Calculated properties

According to HSE, a defect pair of beryllium on the gallium site and iron on the gallium site in beta-Ga2O3 (C2/m, #12) (charge -1, spin 5/2, on the Ga site with 4 O at a mean 1.84 Å and the Ga site with 6 O at a mean 2.00 Å, about C1 symmetry, nucleus: Be with 4 O at 1.65 to 1.81 Å, part of the defect, 3.17 Å from the atom with the most spin) has a smallest-magnitude principal ⁹Be hyperfine value of 0.03 MHz, an intermediate-magnitude principal ⁹Be hyperfine value of 0.12 MHz and a largest-magnitude principal ⁹Be hyperfine value of -1.02 MHz. According to r2SCAN on r2SCAN+rVV10 geometries, the reaction Si-O + NH3 → Si-NH2 + H-O of one molecule with one Si-O bond in amorphous Hf2Si2O5N2 (at one 1.59 Å bond picked for a low transition state, with the attacked Si bonded to 3 O and 1 N, and the leaving O to 1 Si and 1 Hf at an angle of 132° to the bond) (remark: barely checked against measurements; a learned potential made the glass; other bonds change too; probably about 0.2 eV too low, to judge by coupled cluster on molecules; the search is unsure in glasses with a metal; the highest of 3 saddles; includes the molecule's move from another atom, where it may react more easily) has a ΔE‡ relative to the molecule's lowest minimum beside the bond of 1.93 eV. According to rev-vdW-DF2, the reaction AlH3(N(CH3)3)* → AlH3* + N(CH3)3* on Ru(0001) precovered with 9.8 O per nm² (1.02 nm² cell) (remark: this method missed its lab check on clean surfaces' barriers; it may split as it lands; the barrier may be too high, as the path starts above the reactants' lowest state) has an ETS − EIS, with the adsorbed reactant as initial state of 1.60 eV. According to HSE06 ΔSCF on r2SCAN geometries, Sn on Hf's site next to W on Hf's site in monoclinic HfO2 (P21/c) (charge +2, atom: O with 1 W at 2.04 Å, 1 Sn at 2.09 Å and 1 Hf at 2.14 Å, 2.0 Å from the defect) (remark: such values missed their lab check) has a ΔEB(O 1s) relative to the same site in the perfect lattice of 1.00 eV and an O 1s BE shift referenced to the mean over O sites in the pristine host of 0.74 eV. According to G0W0@ωB97X-D3(BJ)//ωB97X-D3(BJ), gaseous Ni(NMe2) (name: (dimethylamido)nickel) (remark: not checked against measurements) has a binding energy of occupied level 19, counted from the highest, with levels of like energy grouped of 26.6 eV. According to HSE06 on r2SCAN geometries, interstitial Mo in amorphous Al3O3N (charge +2, mean over cells) (remark: not checked against measurements; a learned potential made the glass; a lower path may be missing) has an activation barrier for moving 10 Å from the ground-state site of 3.44 eV. At the ωB97M-V/SMD//B3LYP-D4 level, the aqueous cleavage of the Ge-O bond of Ge(GeH3)3-OGeH3 (a cluster model of germanium's native oxide) by F⁻ (3 further explicit waters, etchant at 1 mol/L, associative path) (remark: this method missed its lab check; no saddle was found, so a constrained structure stands in for it) shows a ΔE_elec of TS1 (Ge-F formation) vs. separated reactants of -3.1 kJ mol⁻¹ and a TS2 electronic energy (Ge-O bond breaks, vs. free reactants) of 13.9 kJ mol⁻¹. According to rev-vdW-DF2 on r2SCAN+rVV10 geometries, one Sn atom on free-standing monolayer 1H-WSe2 with a vacancy of one W and three of its Se neighbours (cut from the upper face) (remark: not checked against measurements; assumes that the spin changes freely; leaving the opening costs more) has an energy barrier for passing through the monolayer from its lowest-energy site of 0.73 eV.